DFT results

| Formula | Space group | Method | Remark | net magnetic moment μ [μB/atom] |
|---|---|---|---|---|
| cubic FeF3 | Pm-3m | r²SCAN+U | - | 0.00 |
| RaFe2AsP | I4mm | PBE | - | 0.00 |
| CuMnCl4 | I-4m2 | r²SCAN+U | the magnetic order is undecided | 0.67 |
| Ba2ZnWO6 | Fm-3m | r2SCAN | - | 0.00 |
| Ruddlesden-Popper Ba2ZrO4 | I4/mmm | r2SCAN | - | 0.00 |
| Li2ThO3 | C2/c | r2SCAN | - | 0.00 |
| Ba2Fe2O5 | P4/mmm | r2SCAN | - | 0.00 |
| wurtzite LiCl | - | r2SCAN | - | 0.00 |
| SrZn(CO3)2 | P-4n2 | LDA | - | 0.00 |
| RaFe2As2 | I4/mmm | r2SCAN | - | 0.00 |
| Co3Al | Fm-3m | r2SCAN | - | 1.22 |
| CrVO3 | P21/m | r²SCAN+U | - | 0.00 |